* wurtzite MgO with 2 Be for Mg in 16 formula units, one quasi-random structure, cell and atomic positions fully optimized: r2SCAN+rVV10 (remark: not checked against measurements; the wurtzite cell's phonons weren't tested) energy relative to the rock-salt phase 85.7 meV per formula unit